First-principles data

PdPtSi [P-62m, no. 189]; PET-OMat-S (machine-learned potential); atomic volume 14.8 Å³ per atom
SnSiO4 [P2, no. 3], -4.5% uniaxial strain parallel to [010]; PBEsol; maximum distance from Si to its first-shell neighbors 1.648 angstrom; mean transverse strain ε_trans 0.917 %
ZnHgSeTe [R3m, no. 160]; Stillinger-Weber (force field) (remark: without LO-TO splitting); highest Γ-point phonon frequency 306 cm⁻¹
InAlO2 [R-3m, no. 166], at the lattice parameters of HgAlO2; PBE; electronic density of states near the Fermi level (within about 0.2 eV) 0.119 states/eV per atom
rhombohedral ScCuO2; PBEsol (remark: without LO-TO splitting); highest Γ-point phonon frequency 693 cm⁻¹
RuRh [P2/m], +2.25% biaxial strain in the (010) plane; LDA; calculated band gap 0.00 eV
SnGe4S3Te2 [R3m, no. 160], -1.5% uniaxial strain parallel to [1-100]; rev-vdW-DF2; atomic volume 24.0 Å³ per atom
PbGeCSi [R3m], at 8 GPa; SevenNet-l3i5 (machine-learned potential); atomic volume 16.9 Å³ per atom
KAuBrI [R3m], at 1.5 GPa; PBE (remark: doubtful); calculated band gap 0.21 eV
Cu2CdHfO4 [I4mm, no. 107]; PBEsol; electronic density of states near the Fermi level (within about 0.2 eV) 0.266 states/eV per atom
GaAl4P4As [R3m, no. 160], pressurized to 6 GPa; r2SCAN; relative change in volume ΔV/V0 -5.916 %
Ge4SSe3 [Pm], -2% biaxial strain in the (001) plane; rev-vdW-DF2; atomic volume 22.1 Å³ per atom
La2RuMnO6 [Fm-3m, no. 225]; WC; magnetic moment 0.39 Bohr magnetons per atom
In2PAs [I-42d, no. 122]; LDA; atomic volume 26.2 Å³ per atom
Li2OsFeN6 [R-3]; PBE; magnetic moment 0.01 Bohr magnetons per atom
B2NP [P-4m2, no. 115]; GFN1-xTB (tight binding); calculated band gap 2.77 eV
alpha-quartz SiO2 [P3221], +1% uniaxial strain along [11-20]; PBEsol (remark: doubtful); orientationally averaged effective hole mass (harmonic average) 3.362 m0
Ge3Si3N8 [C2, no. 5]; PBEsol; CBM effective mass 0.37 m0
NiSi2 [I4/mmm]; PBEsol; ΔEf -0.08 eV per atom; vs experimental value: NiSi2 (Fm-3m): formation enthalpy -87.7 kJ/mol
Al2TeSe [P4/mmm, no. 123]; PBEsol; atomic volume 20.2 Å³ per atom
KLaHf2O6 [P4/mmm, no. 123], pressurized to 1.5 GPa; PBEsol; unit-cell edge length a 4.052 angstrom; unit cell dimension c 8.202 angstrom; calculated density 7.781 g/cc; mean NN distance 2.191 angstrom; minimum distance from Hf to its nearest neighbors 2.030 angstrom; maximum distance from Hf to its first-shell neighbors 2.071 angstrom
hexagonal diamond (C); r2SCAN; lowest Γ-point phonon frequency excluding acoustic modes (imaginary reported as negative) 540.2 cm⁻¹
V3Hf2Ta3C8 [Pm, no. 6], biaxial ε∥ = +2%, (100) plane; r²SCAN+rVV10; electronic density of states near the Fermi level (within about 0.4 eV) 0.459 states/eV per atom
V2CO [R-3m, no. 166], biaxial ε∥ = -4.5%, (0001) plane; PBEsol; atomic volume 8.5 Å³ per atom